Calculated properties

decomposition of adsorbed Ta(NH<sub>2</sub>)I<sub>3</sub> to adsorbed Ta(NH<sub>2</sub>)I<sub>2</sub> and adsorbed I on the nitrogen-terminated (10-11) face of ε-TaN by RPBE//rev-vdW-DF2 (remark: this method puts whole depositions too far uphill) → ΔE<sub>rxn</sub> (species adsorbed separately) -0.78 eV
reaction Ru(tmm)* + O* → Ru* + CH2C(CH2)CH2O* on Ru(0001), tmm: trimethylenemethane by r2SCAN+rVV10//rev-vdW-DF2 (remark: this method puts whole depositions too far uphill) → ΔE<sub>rxn</sub> (species adsorbed separately) 1.03 eV
Si0.5Ge0.5(100)-(2×1), with one Cl on each dimer atom, etch step (*Si)GeCl3 + *Si-Cl → *Si-*Si + GeCl4(g), where the two that stay were already bonded before the step (GeCl4 leaving, with a neighbour's Cl; once the site has reacted with 2 Cl2), at a site where one Ge atom starts bonded to Cl at 2.17, Cl at 2.17, Cl at 2.17, Si at 2.52 Å, 1.22 nm² cell by RPBE//r2SCAN+rVV10 (remark: not checked against measurements; includes the strain of a crowded layer; one random arrangement of the alloy) → reaction energy with products at infinite separation, best site found -2.23 eV, ΔE to the adsorbed final state, prior to desorption -1.61 eV
PH<sub>2</sub>(a) → PH(a) + H(a) on the Si-terminated (111) face of CoSi<sub>2</sub> by RPBE//rev-vdW-DF2 (remark: not checked against measurements) → ΔE<sub>rxn</sub> (species adsorbed separately) -0.20 eV
reaction Ti(CH3CH(CH3)O)4* + H* → Ti(CH3CH(CH3)O)3* + CH3CH(CH3)OH* on Al-terminated Al3Ti(110) by rev-vdW-DF2 (remark: this method puts whole depositions too far uphill) → ΔE<sub>rxn</sub> (species adsorbed separately) 1.03 eV
amorphous Si<sub>3</sub>N<sub>4</sub> surface with 4.3 NH<sub>2</sub> nm⁻² and 4.3 NH nm⁻², reaction N-H* + Ru(EtCp)2 → N-Ru(EtCp)* + EtCpH (Ru(EtCp)2 = bis(ethylcyclopentadienyl)ruthenium) at a full inhibitor layer of butylamine (bound by BuNH2 → C4H11N*; 1.7 per nm²), less one molecule per cell,, 1.16 nm² periodic slab model by optB88-vdW//r2SCAN+rVV10 (remark: not checked against measurements; its edge-sharing tetrahedra may be unusually reactive; one patch of a glass that a learned potential made; the separated products may be too high; the slab has a lower form) → overall reaction energy, separated reactants to separated products 1.21 eV
amorphous MoO<sub>3</sub>, OH coverage 4.1 nm⁻² (native MoOx model), reaction MoO2Br2 → MoO2Br* + Br*, 1.46 nm² periodic slab model by HSE06-D3(BJ)//r2SCAN+rVV10 (remark: not checked against measurements; one patch of a glass that a learned potential made) → adsorbed-product state energy with respect to the isolated reactants -0.54 eV
the reaction SiH3OCH3* → CH3O* + SiH3* on Si-terminated NbSi2(10-12) by optB88-vdW//rev-vdW-DF2 (remark: not checked against measurements) → ΔE<sub>rxn</sub> (species adsorbed separately) -0.63 eV